DD-PBE0 on HSE06 geometries gives substitutional copper on the silicon site (Cu_Si) in 4H-SiC (4H polytype, charge 0, spin 3/2, on the hexagonal site of Si, about C3v symmetry, nucleus: C with 4 Si at 1.88 to 1.89 Å, 4.75 Å from the atom with the most spin, mean of 3 alike) a carbon-13 contact hyperfine coupling of 3.76 MHz, an axial component b of the carbon-13 hyperfine tensor (A∥ = a + 2b) of 1.28 MHz and a ∫(ρ↑ − ρ↓) dV over the atom's Voronoi cell of 0.034 electrons.